First-principles data

Calculations on YMoN2 (space group No. 2) with DFT (r2SCAN) yield a net magnetic moment μ of 0.00 Bohr magnetons per atom. Calculations on CaPd4Si2 (space group No. 136) with DFT (r2SCAN) yield a net magnetic moment μ of 0.00 Bohr magnetons per atom. Calculations on Tb3Ir3Ga8 (space group Immm) with DFT (r2SCAN) (remark: 4f moments left out) yield a net magnetic moment μ of 0.00 Bohr magnetons per atom. With DFT (r2SCAN), we obtain for Hf3O3N2 (space group No. 63) a net magnetic moment μ of 0.00 Bohr magnetons per atom.